CdGeO₃ ilmenite(101̄1) surface (space group R3̄), outermost layer O, subsurface Ge
functional: DFT (r2SCAN)
surface energy σ: 0.98 J/m²